Calculated properties

Bi$_2$Cs$_2$O$_5$ (space group P1) | MACE-MPA-0+D3(BJ) (machine-learned potential) | G$_{VRH}$: 11.16 GPa | modulus of elasticity (Hill average): 28.93 GPa | Poisson's ratio (Hill): 0.297 | v$_L$ (polycrystal): 2.487 km/s | S-wave velocity of the polycrystalline material: 1.337 km/s | θ$_D$ from elastic constants: 157.3 K
Al$_2$PdNiTa$_2$ (space group C2/m) | SevenNet-l3i5 (machine-learned potential) | G$_{VRH}$: 67.76 GPa | modulus of elasticity (Hill average): 180.9 GPa | Poisson's ratio (Hill): 0.335 | v$_L$ (polycrystal): 5.061 km/s | S-wave velocity of the polycrystalline material: 2.523 km/s | θ$_D$ from elastic constants: 340.9 K
ordered Cd$_{0.8}$Zn$_{0.2}$Te (space group R3m) | Stillinger-Weber (force field) | G$_{VRH}$: 19.96 GPa | modulus of elasticity (Hill average): 52.17 GPa | C11: 76.48 GPa | C12: 32.64 GPa | C13: 28.62 GPa | C33: 73.61 GPa
Al$_5$N$_2$PAs$_2$ (space group R3m) | GGA-PBEsol | G$_{VRH}$: 37.48 GPa | modulus of elasticity (Hill average): 99.18 GPa | C11: 131.4 GPa | C12: 65.34 GPa | C13: 61.32 GPa | C33: 219.8 GPa
BaCsCl$_3$ (space group P4/mbm) | GGA-PBEsol | G$_{VRH}$: 6.87 GPa | modulus of elasticity (Hill average): 18.39 GPa | C11: 22.13 GPa | C12: 17.56 GPa | C13: 10.40 GPa | C33: 55.55 GPa
Pd$_2$NiSc$_9$ (space group Immm) | PET-OMat-S (machine-learned potential) | G$_{VRH}$: 32.66 GPa | modulus of elasticity (Hill average): 83.45 GPa | highest zone-center phonon frequency of the computed cell: 240.1 cm^-1 | energy relative to the composition-weighted average of Sc$_3$Ni and Sc$_3$Pd in their Immm forms: 5.630 meV per atom | Poisson's ratio (Hill): 0.277 | v$_L$ (polycrystal): 4.862 km/s
ScY$_2$MgN (space group P4/mmm) | SevenNet-0 (machine-learned potential) | G$_{VRH}$: 31.61 GPa | modulus of elasticity (Hill average): 85.45 GPa | C11: 143.8 GPa | C12: 53.75 GPa | C13: 72.57 GPa | C33: 194.6 GPa
AlGa$_2$YN$_4$ (space group Pmm2) | SevenNet-0 (machine-learned potential) | G$_{VRH}$: 56.69 GPa | modulus of elasticity (Hill average): 150.0 GPa | Poisson's ratio (Hill): 0.323 | v$_L$ (polycrystal): 6.584 km/s | S-wave velocity of the polycrystalline material: 3.368 km/s | θ$_D$ from elastic constants: 478.6 K
In$_7$NP$_3$As$_3$ (space group R3m) | GGA-PBEsol | G$_{VRH}$: 27.21 GPa | modulus of elasticity (Hill average): 71.57 GPa | C11: 102.9 GPa | C12: 47.52 GPa | C13: 39.60 GPa | C33: 122.7 GPa
AlTl$_2$H$_5$ (space group P4/mmm) | GGA-PBEsol | G$_{VRH}$: 13.10 GPa | modulus of elasticity (Hill average): 33.84 GPa | C11: 50.74 GPa | C12: 0.89 GPa | C13: 21.65 GPa
ordered Hf$_{1.25}$Zr$_{0.75}$S (space group Cm) | PET-OMat-S (machine-learned potential) | G$_{VRH}$: 63.82 GPa | modulus of elasticity (Hill average): 164.5 GPa | highest zone-center phonon frequency of the computed cell: 358.7 cm^-1 | energy relative to the composition-weighted average of Zr$_2$S and Hf$_2$S in their P$\bar{3}$m1 forms: -0.183 meV per atom | Poisson's ratio (Hill): 0.289 | v$_L$ (polycrystal): 4.864 km/s
TiSiO$_4$ (space group P2/c) | PET-OMat-S (machine-learned potential) | G$_{VRH}$: 112.9 GPa | modulus of elasticity (Hill average): 293.6 GPa | Poisson's ratio (Hill): 0.300 | v$_L$ (polycrystal): 9.669 km/s | S-wave velocity of the polycrystalline material: 5.166 km/s | θ$_D$ from elastic constants: 821.3 K